DFT results

SrSn₂Se₅ (#33) was studied in r²SCAN, where its D_calc equals 5.29 g/cm3, its E_hull (compound itself excluded from the hull) equals 44 meV atom⁻¹ and its crystal binding energy relative to isolated atoms equals 3.49 eV per atom.
Within r²SCAN, IrSbP (#14) is found to have a D_calc of 10.23 g/cm3, an E_hull (compound itself excluded from the hull) of -11 meV atom⁻¹ and a crystal binding energy relative to isolated atoms of 4.98 eV per atom.
HfCuAg₂ (#75) was studied in r²SCAN, where its D_calc equals 11.01 g/cm3, its E_hull (compound itself excluded from the hull) equals 75 meV atom⁻¹, its crystal binding energy relative to isolated atoms equals 4.02 eV per atom and its DOS at E_F equals 0.32 per eV per atom.
Hg₂InSbTe₂ (#156) was studied in r2SCAN+rVV10, where its D_calc equals 7.03 g/cm3, its E_hull (compound itself excluded from the hull) equals 85 meV atom⁻¹, its crystal binding energy relative to isolated atoms equals 2.12 eV per atom and its DOS at E_F equals 0.11 per eV per atom.
Within r2SCAN+U, Sr₃Fe₂O₅ (#65) is found to have a D_calc of 5.32 g/cm3 and an E_hull (compound itself excluded from the hull) of 88 meV atom⁻¹.
Within r²SCAN, AlHfO₂(BO₃) (#2) is found to have a D_calc of 6.35 g/cm3, an E_hull (compound itself excluded from the hull) of 65 meV atom⁻¹ and a crystal binding energy relative to isolated atoms of 7.00 eV per atom.
RhNb2O7 (P42/mnm) was studied in r2SCAN+rVV10, where its D_calc equals 5.69 g/cm3, its E_hull (compound itself excluded from the hull) equals 88 meV atom⁻¹, its crystal binding energy relative to isolated atoms equals 6.20 eV per atom and its DOS at E_F equals 0.09 per eV per atom.
MnIr₂Al₄ (#166) was studied in r²SCAN, where its D_calc equals 8.71 g/cm3, its E_hull (compound itself excluded from the hull) equals -63 meV atom⁻¹, its crystal binding energy relative to isolated atoms equals 5.40 eV per atom and its DOS at E_F equals 0.26 per eV per atom.
Within r²SCAN, Sr₃MnGe₄As₂ (#164) is found to have a D_calc of 5.01 g/cm3, an E_hull (compound itself excluded from the hull) of 103 meV atom⁻¹, a crystal binding energy relative to isolated atoms of 3.65 eV per atom and a DOS at E_F of 0.19 per eV per atom.
ScBi₃As₄ (#156) was studied in r2SCAN+rVV10, where its D_calc equals 7.78 g/cm3, its E_hull (compound itself excluded from the hull) equals 50 meV atom⁻¹, its crystal binding energy relative to isolated atoms equals 3.40 eV per atom and its DOS at E_F equals 0.15 per eV per atom.
Within r²SCAN, In₂Ta₂O₅ (#12) is found to have a D_calc of 5.76 g/cm3, an E_hull (compound itself excluded from the hull) of 334 meV atom⁻¹, a crystal binding energy relative to isolated atoms of 5.95 eV per atom and a DOS at E_F of 0.33 per eV per atom.
ZrIr4Zn (P4/mmm) was studied in r²SCAN, where its D_calc equals 17.22 g/cm3, its E_hull (compound itself excluded from the hull) equals 43 meV atom⁻¹, its crystal binding energy relative to isolated atoms equals 6.51 eV per atom and its DOS at E_F equals 0.75 per eV per atom.
Within r²SCAN, BaPdSc₂O₆ (#62) is found to have a D_calc of 5.34 g/cm3, an E_hull (compound itself excluded from the hull) of 97 meV atom⁻¹ and a crystal binding energy relative to isolated atoms of 5.79 eV per atom.
LaMg₂GaO₅ (#2) was studied in r²SCAN, where its D_calc equals 5.49 g/cm3, its E_hull (compound itself excluded from the hull) equals 49 meV atom⁻¹ and its crystal binding energy relative to isolated atoms equals 5.63 eV per atom.
CaTiP₂O₆ (#2) was studied in r2SCAN+U, where its D_calc equals 3.21 g/cm3 and its E_hull (compound itself excluded from the hull) equals 86 meV atom⁻¹.
Within r²SCAN, BaZn₄O₅ (#65) is found to have a D_calc of 6.38 g/cm3, an E_hull (compound itself excluded from the hull) of 52 meV atom⁻¹ and a crystal binding energy relative to isolated atoms of 4.05 eV per atom.